Simulation summary

crystal & case & theory & remark & result \\
\hline
two-layer PtSSe on SnS2 heterostructure in the AbC CaB stacking, with S-Pt-Se sequence from the bottom in the top layer & anion positions in capital letters, lowest plane first, strained to remove the lattice mismatch & HSE06-D3(BJ) on r²SCAN+rVV10 geometries & not checked against measurements; sensitive to the layer spacing, which this method didn't relax & energy relative to AbC AbC stacking 149.78 meV per unit cell \\
4H-carborundum & iron at an interstitial site (Fe(i)), 4H polytype, charge -2, atom: C with 4 Si at 1.78 to 1.95 Å and 1 Fe at 2.03 Å, 2.0 Å from the defect & r²SCAN ΔSCF & such values missed their lab check & core-level C 1s binding-energy shift (relative to the same site in the perfect crystal) -0.94 eV; core-level C 1s binding-energy shift (relative to the mean over C's sites in the perfect crystal) -0.97 eV; initial-state part of the C 1s shift (relative to the same site in the perfect crystal) -0.76 eV; final-state (screening) part of the C 1s shift (relative to the same site in the perfect crystal) -0.18 eV \\